compound; case; theory; result
first intermediate in the aqueous cleavage of the Si-Si bond of SiH(OH)-Si on an edge of a ten-atom cage cut from silicon and capped with H, as on a (100) face (a cluster model of silicon) by HF2⁻; "3 further explicit waters, etchant at 1 mol/L, associative path; at this point: adduct"; ωB97M-V/SMD//B3LYP-D4; "Wiberg bond index (WBI) for the Si-Si bond to the departing group 0.91; IAO charge on the central Si atom 0.85 e; partial charge on the leaving silicon from intrinsic atomic orbital analysis -0.01 e; Si-F WBO (newly formed bond) 0.32"
second transition state in the aqueous cleavage of the Si-Si bond of Si(SiH3)F2-SiH3 (a cluster model of silicon) by HF; "4 further explicit waters, etchant at 1 mol/L, associative path; at this point: Si-Si breaks and 2 H transfers"; ωB97M-V/SMD//B3LYP-D4; "Wiberg bond index (WBI) for the Si-Si bond to the departing group 0.04; IAO charge on the central Si atom 1.65 e; partial charge on the leaving silicon from intrinsic atomic orbital analysis -0.21 e"
second transition state in the aqueous cleavage of the Si-Si bond of SiH(NH2)2-SiH3 (a cluster model of silicon-rich nitride) by OH⁻; "3 further explicit waters, etchant at 1 mol/L, associative path; at this point: Si-Si breaks"; ωB97M-V/SMD//B3LYP-D4; "Wiberg bond index (WBI) for the Si-Si bond to the departing group 0.29; IAO charge on the central Si atom 1.48 e; partial charge on the leaving silicon from intrinsic atomic orbital analysis -0.25 e"
the transition state in the aqueous cleavage of the Si-Si bond of SiH3-SiH3 (a cluster model of silicon) by HCl; "3 further explicit waters, etchant at 1 mol/L, its parts already together, direct path with no adduct; at this point: Si-Cl forms, Si-Si breaks and H transfer"; ωB97M-V/SMD//B3LYP-D4; "Wiberg bond index (WBI) for the Si-Si bond to the departing group 0.26; IAO charge on the central Si atom 0.72 e; partial charge on the leaving silicon from intrinsic atomic orbital analysis -0.13 e; forming-bond Si–Cl Wiberg index 0.70"
first transition state in the aqueous cleavage of the Si-Si bond of Si(SiH3)(OH)2-SiH3 (a cluster model of silicon) by water (helped by H3PO4); "3 further explicit waters, etchant at 1 mol/L, direct path with no adduct; at this point: Si-O forms, Si-Si breaks and H transfer"; ωB97M-V/SMD//B3LYP-D4; "Wiberg bond index (WBI) for the Si-Si bond to the departing group 0.24; IAO charge on the central Si atom 1.43 e; partial charge on the leaving silicon from intrinsic atomic orbital analysis -0.23 e; forming-bond Si–O Wiberg index 0.65"
the first intermediate in the aqueous cleavage of the Si-Si bond of SiH2(OH)-Si(GeH3)3 (a cluster model of SiGe) by OH⁻; "3 further explicit waters, etchant at 1 mol/L, associative path; at this point: adduct"; ωB97M-V/SMD//B3LYP-D4; "Wiberg bond index (WBI) for the Si-Si bond to the departing group 0.87; IAO charge on the central Si atom 0.95 e; partial charge on the leaving silicon from intrinsic atomic orbital analysis -0.11 e"
second transition state in the aqueous cleavage of the Si-Si bond of Si(OH)3-SiH3 (a cluster model of silicon) by HF with H3O⁺; "3 further explicit waters, etchant at 1 mol/L, its parts already together, associative path; at this point: Si-Si breaks and 2 H transfers"; ωB97M-V/SMD//B3LYP-D4; "Wiberg bond index (WBI) for the Si-Si bond to the departing group 0.15; IAO charge on the central Si atom 1.96 e; partial charge on the leaving silicon from intrinsic atomic orbital analysis -0.29 e"
first transition state in the aqueous oxidation of the Si-Si bond of SiH(OSiH3)2-SiH3 (a cluster model of silicon's native oxide) by peracetic acid; "3 further explicit waters, etchant at 1 mol/L, multistep oxidation; at this point: Si-O forms and 2 H transfers"; ωB97M-V/SMD//B3LYP-D4; "Wiberg bond index (WBI) for the Si-Si bond to the departing group 0.90; IAO charge on the central Si atom 1.21 e; partial charge on the leaving silicon from intrinsic atomic orbital analysis 0.27 e; forming-bond Si–O Wiberg index 0.40"
second intermediate in the aqueous cleavage of the Si-Si bond of SiHF2-SiH3 (a cluster model of silicon) by HF2⁻; "3 further explicit waters, etchant at 1 mol/L, associative path; at this point: adduct"; ωB97M-V/SMD//B3LYP-D4; "Wiberg bond index (WBI) for the Si-Si bond to the departing group 0.80; IAO charge on the central Si atom 1.42 e; partial charge on the leaving silicon from intrinsic atomic orbital analysis 0.20 e"
Si(SiH3)F2-SiH3 in water; bond at the dash intact, prior to any attack; ωB97M-V/SMD//B3LYP-D4; "Wiberg bond index (WBI) for the Si-Si bond to the departing group 0.94; IAO charge on the central Si atom 1.17 e; partial charge on the leaving silicon from intrinsic atomic orbital analysis 0.35 e; HOMO eigenvalue -9.652 eV; lowest unoccupied MO energy (orbital may be spatially diffuse) 0.825 eV"
first intermediate in the aqueous cleavage of the Si-Si bond of SiH2-SiH2 in the ring SiH2(SiH2)3 (a cluster model of amorphous silicon) by F⁻; "3 further explicit waters, etchant at 1 mol/L, associative path; at this point: adduct"; ωB97M-V/SMD//B3LYP-D4; "Wiberg bond index (WBI) for the Si-Si bond to the departing group 0.79; IAO charge on the central Si atom 0.51 e; partial charge on the leaving silicon from intrinsic atomic orbital analysis 0.04 e; Si-F WBO (newly formed bond) 0.28"
first transition state in the aqueous cleavage of the Si-Si bond of Si(OSiH3)(SiH3)(OH)-SiH3 (a cluster model of silicon with oxygen) by OH⁻; "3 further explicit waters, etchant at 1 mol/L, associative path; at this point: Si-O forms and H transfer"; ωB97M-V/SMD//B3LYP-D4; "Wiberg bond index (WBI) for the Si-Si bond to the departing group 0.91; IAO charge on the central Si atom 1.09 e; partial charge on the leaving silicon from intrinsic atomic orbital analysis 0.32 e; forming-bond Si–O Wiberg index 0.08"
intermediate in the aqueous cleavage of the Si-Si bond of Si(OSiH3)2(SiH3)-SiH3 (a cluster model of silicon under its native oxide) by HF; "3 further explicit waters, etchant at 1 mol/L, associative path; at this point: adduct"; ωB97M-V/SMD//B3LYP-D4; "Wiberg bond index (WBI) for the Si-Si bond to the departing group 0.91; IAO charge on the central Si atom 1.12 e; partial charge on the leaving silicon from intrinsic atomic orbital analysis 0.31 e; Si-F WBO (newly formed bond) 0.41"
second transition state in the aqueous cleavage of the Si-Si bond of SiF3-SiH3 (a cluster model of silicon) by F⁻; "3 further explicit waters, etchant at 1 mol/L, associative path; at this point: Si-O forms"; ωB97M-V/SMD//B3LYP-D4; "Wiberg bond index (WBI) for the Si-Si bond to the departing group 0.88; IAO charge on the central Si atom 1.68 e; partial charge on the leaving silicon from intrinsic atomic orbital analysis 0.26 e; forming-bond Si–O Wiberg index 0.11"
first transition state in the aqueous cleavage of the Si-Si bond of Si(SiH3)3-SiH3 (a cluster model of silicon) by water; "3 further explicit waters, in pure water, direct path with no adduct; at this point: Si-O forms, Si-Si breaks and H transfer"; ωB97M-V/SMD//B3LYP-D4; "Wiberg bond index (WBI) for the Si-Si bond to the departing group 0.36; IAO charge on the central Si atom 0.42 e; partial charge on the leaving silicon from intrinsic atomic orbital analysis -0.10 e; forming-bond Si–O Wiberg index 0.62"
the first transition state in the aqueous oxidation of the Si-Si bond of SiF-Si under the dimer of a nine-atom cage cut from Si(100) and capped with H (a cluster model of silicon) by HO2⁻; "3 further explicit waters, etchant at 1 mol/L, multistep oxidation; at this point: Si-O forms"; ωB97M-V/SMD//B3LYP-D4; "Wiberg bond index (WBI) for the Si-Si bond to the departing group 0.95; IAO charge on the central Si atom 0.65 e; partial charge on the leaving silicon from intrinsic atomic orbital analysis 0.21 e; forming-bond Si–O Wiberg index 0.13"
first intermediate in the aqueous oxidation of the Si-Si bond of SiHF2-SiH3 (a cluster model of silicon) by HO2⁻; "3 further explicit waters, etchant at 1 mol/L, multistep oxidation; at this point: adduct"; ωB97M-V/SMD//B3LYP-D4; "Wiberg bond index (WBI) for the Si-Si bond to the departing group 0.93; IAO charge on the central Si atom 1.31 e; partial charge on the leaving silicon from intrinsic atomic orbital analysis 0.31 e; Si-O WBO (newly formed bond) 0.33"
the intermediate in the aqueous cleavage of the Si-Si bond of SiF-Si under the dimer of a nine-atom cage cut from Si(100) and capped with H (a cluster model of silicon) by HF; "3 further explicit waters, etchant at 1 mol/L, associative path; at this point: adduct"; ωB97M-V/SMD//B3LYP-D4; "Wiberg bond index (WBI) for the Si-Si bond to the departing group 0.82; IAO charge on the central Si atom 0.79 e; partial charge on the leaving silicon from intrinsic atomic orbital analysis 0.08 e"
the first transition state in the aqueous oxidation of the Si-Si bond of SiH2(OH)-Si(OH)3 (a cluster model of silicon) by HO2⁻; "3 further explicit waters, etchant at 1 mol/L, multistep oxidation; at this point: Si-O forms and H transfer"; ωB97M-V/SMD//B3LYP-D4; "Wiberg bond index (WBI) for the Si-Si bond to the departing group 0.87; IAO charge on the central Si atom 0.76 e; partial charge on the leaving silicon from intrinsic atomic orbital analysis 1.49 e; forming-bond Si–O Wiberg index 0.15"
the transition state in the aqueous cleavage of the Si-Si bond of SiH2-Si on an edge of a ten-atom cage cut from silicon and capped with H, as on a (100) face (a cluster model of silicon) by HF; "3 further explicit waters, etchant at 1 mol/L, direct path with no adduct; at this point: Si-F forms, Si-Si breaks and 3 H transfers"; ωB97M-V/SMD//B3LYP-D4; "Wiberg bond index (WBI) for the Si-Si bond to the departing group 0.10; IAO charge on the central Si atom 0.89 e; partial charge on the leaving silicon from intrinsic atomic orbital analysis -0.27 e; forming-bond Si–F Wiberg index 0.57"
second transition state in the aqueous cleavage of the Si-Si bond of SiH(OH)-SiH2 in the ring SiH(OH)(SiH2)3 (a cluster model of amorphous silicon) by OH⁻; "3 further explicit waters, etchant at 1 mol/L, associative path; at this point: Si-Si breaks"; ωB97M-V/SMD//B3LYP-D4; "Wiberg bond index (WBI) for the Si-Si bond to the departing group 0.56; IAO charge on the central Si atom 1.01 e; partial charge on the leaving silicon from intrinsic atomic orbital analysis -0.11 e"
first intermediate in the aqueous cleavage of the Si-Si bond of SiH2(OH)-SiF3 (a cluster model of silicon) by OH⁻; "3 further explicit waters, etchant at 1 mol/L, associative path; at this point: adduct"; ωB97M-V/SMD//B3LYP-D4; "Wiberg bond index (WBI) for the Si-Si bond to the departing group 0.68; IAO charge on the central Si atom 1.04 e; partial charge on the leaving silicon from intrinsic atomic orbital analysis 1.39 e"
first transition state in the aqueous cleavage of the Si-Si bond of Si(GeH3)2(OH)-SiH3 (a cluster model of SiGe) by HF; "3 further explicit waters, etchant at 1 mol/L, associative path; at this point: Si-F forms and 2 H transfers"; ωB97M-V/SMD//B3LYP-D4; "Wiberg bond index (WBI) for the Si-Si bond to the departing group 0.94; IAO charge on the central Si atom 0.79 e; partial charge on the leaving silicon from intrinsic atomic orbital analysis 0.35 e; forming-bond Si–F Wiberg index 0.30"
first transition state in the aqueous cleavage of the Si-Si bond of Si(OSiH3)(SiH3)2-SiH3 (a cluster model of silicon under its native oxide) by water; "3 further explicit waters, in pure water, associative path; at this point: Si-O forms and 2 H transfers"; ωB97M-V/SMD//B3LYP-D4; "Wiberg bond index (WBI) for the Si-Si bond to the departing group 0.95; IAO charge on the central Si atom 0.55 e; partial charge on the leaving silicon from intrinsic atomic orbital analysis 0.35 e; forming-bond Si–O Wiberg index 0.35"